DFT results

r2SCAN predicts that AlIn3Ga4P6Sb2 (space group Pm) has a calculated density of 4.598 g/cc, an average nearest-neighbour interatomic distance of 2.455 angstrom, a cell length a of 7.096 angstrom, a b lattice parameter of 4.096 angstrom, a unit cell dimension c of 13.62 angstrom and an interaxial angle β in the conventional cell of 99.98 deg.